Computed values

Task: estimate the r2SCAN result for Mn31TcN32 [I4/mmm].
Answer: calculated band gap 0.0 eV

Q: What does r2SCAN give for LiSrP [P63/mmc]?
A: The average volume per atom is 22 A^3/atom.